Computed values

La2RhCu2 (C2/m) by r2SCAN -> optical absorption per unit volume of a small spherical particle in water between 400 and 700 nm 16 μm²/μm³, optical absorption per unit volume of a small spherical particle in water between 700 and 1350 nm 5.7 μm²/μm³
AlNb6Sb (Pm-3, cubic) by r2SCAN -> optical absorption per unit volume of a small spherical particle in water between 400 and 700 nm 11 μm²/μm³, optical absorption per unit volume of a small spherical particle in water between 700 and 1350 nm 4.0 μm²/μm³
InRu4Sn6 (I-42m, tetragonal) by r2SCAN -> optical absorption per unit volume of a small spherical particle in water between 400 and 700 nm 8.8 μm²/μm³, optical absorption per unit volume of a small spherical particle in water between 700 and 1350 nm 4.3 μm²/μm³
Au8Cr (I4/mmm, tetragonal) by r2SCAN -> optical absorption per unit volume of a small spherical particle in water between 400 and 700 nm 27 μm²/μm³, optical absorption per unit volume of a small spherical particle in water between 700 and 1350 nm 3.0 μm²/μm³
CoMoZn2 (P4mm, tetragonal) by r2SCAN -> optical absorption per unit volume of a small spherical particle in water between 400 and 700 nm 8.5 μm²/μm³, optical absorption per unit volume of a small spherical particle in water between 700 and 1350 nm 3.8 μm²/μm³
Ga6HfMg (P4/mmm, tetragonal) by r2SCAN -> optical absorption per unit volume of a small spherical particle in water between 400 and 700 nm 8.9 μm²/μm³, optical absorption per unit volume of a small spherical particle in water between 700 and 1350 nm 2.2 μm²/μm³
Sc3CSeF (P21/m) by r2SCAN -> optical absorption per unit volume of a small spherical particle in water between 400 and 700 nm 12 μm²/μm³, optical absorption per unit volume of a small spherical particle in water between 700 and 1350 nm 10 μm²/μm³
GeS2Ta (P6_3/mmc, hexagonal) by r2SCAN -> optical absorption per unit volume of a small spherical particle in water between 400 and 700 nm 16 μm²/μm³, optical absorption per unit volume of a small spherical particle in water between 700 and 1350 nm 8.7 μm²/μm³